First-principles data

compound; space group; system; experimental value; functional; remark; result
zinc-blende ZnSe; F-43m; -4.5% biaxial strain in the (001) plane; -; Stillinger-Weber (force field); -; "strain energy Es 30.25 meV per atom; mean in-plane normal stress in the tension-positive convention -5.471 GPa"
B1 AgCl; -; [001]–[110] shear strain: +3%; unstrained AgCl (Fm-3m): static permittivity 11.14 (low frequency (e.g. 60 Hz or 1 kHz)); DFT-PBEsol; -; low-frequency dielectric constant 12.2
BaSrTi2O6; Pmm2; -; -; DFT-PBEsol; -; cell volume per atom 12.3 Å3/atom
Al₃B₃N₄Sb₂; No. 38; -; -; r2SCAN+D3(BJ); -; computed bandgap 0.00 eV
ordered In₀.₅Al₀.₅N; No. 160; -; -; TPSS; -; cell volume per atom 13.1 Å3/atom
ZrTi₂N₃; No. 164; +1.5% (0001) biaxial strain; -; DFT-PBEsol; -; perpendicular strain ε⊥ along the (0001) normal -1.169 %
GaTe; -; two-dimensional crystal; -; DFT (LDA); -; EA 3.79 eV
SiSn; Pmma; -; -; PET-MAD-S 1.6 (machine-learned potential); -; cell volume per atom 27.0 Å3/atom
LuNi2B2C; I4/mmm; at 6 GPa; -; DFT (r2SCAN); -; cell volume per atom 10.1 Å3/atom
AgO; P42/mmc; -; -; DFT-PBEsol; -; lowest ω_opt(Γ) (< 0 if imaginary) 112.9 cm^-1
ordered Mg₀.₅Zn₀.₅O; No. 8; -; -; DFT-PBEsol; -; K0 131 GPa
Hf3TiSe8; C2/m; -; -; r2SCAN+D3(BJ); -; ΔEf -1.49 eV atom⁻¹
Al₃P₂As; No. 44; ε = -2.25% along [001], all other strain components zero; -; DFT-PBEsol; without LO-TO splitting; highest Γ-point phonon frequency 445 cm^-1
TaNbS₅; No. 74; -; -; DFT-PBE; -; cell volume per atom 24.9 Å3/atom
MgCd3Te4; P3m1; +3% uniaxial strain along [11-20]; -; HSE06@PBE; -; computed lowest direct bandgap 1.526 eV
Ag₃Cu₂NiSn₂; No. 25; -1% (010) biaxial strain; -; DFT-PBEsol; -; "lattice parameter a 4.425 Å; b-axis length 5.712 Å; unit-cell edge length c 4.968 Å; mass density 9.877 g/cm³; mean nearest-neighbour distance 2.694 Å; shortest Ni–X distance (X in the first shell) 2.634 Å"